Computed values

| Crystal | Symmetry | Case | Method | Remark | net spin magnetisation per cell [Bohr magnetons] | Largest single-site spin moment (m_max) [Bohr magnetons] |
|---|---|---|---|---|---|---|
| As2Ni2O8Sr | R-3, no. 148 | neutral Ni vacancy, 52-atom supercell | r2SCAN+rVV10 | - | 12 | 1.627 |
| Sc2IrCrO8 | Cmmm | neutral O vacancy (next to 1 Ir and 2 Sc), 24-atom cell | HSE06 | doubtful | 4 | 2.057 |